Computed values

Compound & Space group & Case & Theory & Remark & Result \\
\hline
Y3Pt2Ni3 & P-62m & - & DFT-r2SCAN & - & D_calc 9.387 g/cc; avg. NN distance rNN 2.632 Å; lattice constant a 6.540 Å; lattice parameter c 3.978 Å; ⟨dNN⟩ (Ni site, 12-fold coordination) 3.029 Å \\
Ta₆W₅Mo & Immm, no. 71 & - & MACE-MPA-0 (machine-learned potential) & - & heat of formation -0.12 eV per atom \\
Hf5Mn4Cu & P4/mmm & -2.4% uniaxial strain along [110] & DFT-PBEsol & - & average strain perpendicular to the loading direction 0.946 % \\
Cu₃Ag₃Sn₂Bi₂ & Pm, no. 6 & - & optB88-vdW & doubtful: it includes the strain energy of another functional's geometry & heat of formation 0.11 eV per atom \\
La₄PSbAs₂ & Cmmm, no. 65 & biaxial ε∥ = -1.5%, (001) plane & DFT-HSE06 & - & electronic DOS in a window of about ±0.2 eV centered on the Fermi energy 0.045 states/eV per atom \\
CuAg₅ & Cmmm, no. 65 & biaxial ε∥ = +1.5%, (001) plane & SevenNet-l3i5 (machine-learned potential) & - & energy relative to the unstrained structure 1.517 meV atom⁻¹; mean in-plane normal stress in the tension-positive convention 0.884 GPa \\
In₃GaPAs₃ & Cm, no. 8 & ε_biax = +2% in the (001) plane, all other strains zero & SevenNet-0 (machine-learned potential) & - & energy relative to the unstrained structure 7.139 meV atom⁻¹; mean in-plane normal stress in the tension-positive convention 1.993 GPa \\
MgTaRu₂ & Fm3̄m, no. 225 & - & DFT-PBEsol & - & R at 589 nm 52.20 %; real refractive index (589 nm) 3.980; extinction coefficient at 589 nm 2.917; real refractive index (193 nm) 1.188; extinction coefficient at 193 nm 2.662 \\
lead titanate & R3c, no. 161 & - & DFT-r2SCAN & - & median of the optical transition energies 6.169 eV \\
Cd₂Zn₂TeS₃ & Cm, no. 8 & - & DFT-PBEsol & - & heat of formation -0.62 eV per atom \\
Ta₂W₃Ru₄ & P3̄m1, no. 164 & - & DFT-PBEsol & - & electronic DOS in a window of about ±0.2 eV centered on the Fermi energy 1.137 states/eV per atom \\
CoAgSb₆ & R3̄, no. 148 & - & DFT-PBEsol & - & electronic DOS in a window of about ±0.2 eV centered on the Fermi energy 0.601 states/eV per atom \\
ordered Nb₃Ga₀.₅Al₀.₅ & P6̄m2, no. 187 & - & DFT-PBEsol & - & cell volume per atom 17.0 Å³/atom \\
K₂Mg₂SbBi & P4mm, no. 99 & - & PET-OMAD-S (machine-learned potential) & - & C44 10.68 GPa; Poisson's ratio (Voigt–Reuss–Hill average) 0.236; longitudinal acoustic velocity (polycrystalline average) 3.116 km s⁻¹; polycrystalline transverse sound velocity 1.832 km s⁻¹; Debye temperature from elastic wave velocities 190.5 K \\
K4Cd4As2BiSb & I4mm & -3.6% biaxial strain in the (110) plane, other dimensions held & DFT-r2SCAN & - & calculated band gap 0.33 eV \\
Zr₂Te & Cmcm, no. 63 & biaxial ε∥ = +1.5%, (010) plane & DFT-r2SCAN & - & electronic DOS in a window of about ±0.2 eV centered on the Fermi energy 0.605 states/eV per atom; energy relative to the unstrained structure 5.596 meV atom⁻¹; mean in-plane normal stress in the tension-positive convention 2.618 GPa \\